Computed values

## A15 Nb3Ge, (110)-plane biaxial strain: -2%
DFT-LDA results
DOS near EF (about ±0.2 eV): 1.254 states/eV per atom
strain energy: 13.35 meV/atom
average in-plane stress (σxx + σyy)/2 (tensile > 0): -6.804 GPa

## KNaTa2S6 [P4/mmm], at p = 2 GPa
DFT (PBE) results
remark: doubtful
DOS near EF (about ±0.2 eV): 0.301 states/eV per atom

## rock-salt VC [Fm-3m]
r2SCAN meta-GGA results
DOS near EF (about ±0.2 eV): 0.546 states/eV per atom
avg. Fermi velocity vF: 4.850 10⁵ m/s

## Ag3In3Sn2 [Pmm2]
TPSS results
DOS near EF (about ±0.2 eV): 0.369 states/eV per atom

## CoNi2Si6 [P-3m1], under biaxial strain of +1.5% in the (0001) plane, other dimensions fixed
TPSS results
DOS near EF (about ±0.2 eV): 0.212 states/eV per atom

## WOTe [P-6m2]
rev-vdW-DF2 results
DOS near EF (about ±0.2 eV): 0.271 states/eV per atom

## MoReTe4 [P-6m2], at p = 4 GPa
DFT-LDA results
DOS near EF (about ±0.2 eV): 0.573 states/eV per atom

## Zr3Ag4Ge2 [P-62m]
r2SCAN meta-GGA results
DOS near EF (about ±0.2 eV): 0.417 states/eV per atom

## half-Heusler MgNiBi, at p = 2 GPa
r2SCAN meta-GGA results
DOS near EF (about ±0.2 eV): 0.461 states/eV per atom
avg. Fermi velocity vF: 7.097 10⁵ m/s

## TiPt2IrSi4 [Pm]
DFT (PBE) results
remark: doubtful
DOS near EF (about ±0.2 eV): 0.347 states/eV per atom

## cubic perovskite LaFeO3
r2SCAN meta-GGA results
DOS near EF (about ±0.2 eV): 0.300 states/eV per atom
spin polarization near the Fermi level: -34.38 %

## Fe3Ni2 [C2/m], [001] axis strained uniaxially by -2.25%
DFT (PBE) results
DOS near EF (about ±0.2 eV): 0.999 states/eV per atom
spin polarization near the Fermi level: -54.86 %
maximum spin magnetic moment on a single atom: 2.493 μB
experimental value: unstrained Fe0.6Ni0.4 (alloy, Fm-3m): ordered moment = 2.44 μB (polycrystal, for Fe, 298 K, disordered, neutron scattering)

## CoPdSi2 [P21]
PW91 results
DOS near EF (about ±0.2 eV): 0.422 states/eV per atom

## γ-TiCu, [001] axis strained uniaxially by -3%
DFT (PBE) results
DOS near EF (about ±0.2 eV): 0.594 states/eV per atom
avg. Fermi velocity vF: 3.624 10⁵ m/s
strain energy: 5.257 meV/atom
uniaxial stress σ (positive in tension): -3.811 GPa

## Hf3AlC [Pm-3m]
WC results
DOS near EF (about ±0.2 eV): 0.486 states/eV per atom

## MnSb [P63/mmc]
DFT (PBEsol) results
DOS near EF (about ±0.2 eV): 0.755 states/eV per atom
spin polarization near the Fermi level: -25.75 %
maximum spin magnetic moment on a single atom: 2.876 μB
experimental value: ordered moment = 3.3 μB (powder, for Mn, 293 K, form factor extrapolated to H = 0, neutron diffraction)